DFT results

low-density non-crystalline InGaZnO4 (mass density 5.24 g/cm³), O atom (bonded to 1 In, 1 Ga and 1 Zn; 3.61 Å from the defect) at an O vacancy (charge +2; the missing O was bonded to 2 In and 2 Zn; nearest metals Zn at 2.3 Å, Zn at 3.1 Å, In at 3.1 Å and In at 3.2 Å) by LAK on r²SCAN geometries (remark: such values missed their lab check; a learned potential made the glass) → nuclear quadrupole coupling constant C_Q of ¹⁷O -4.55 MHz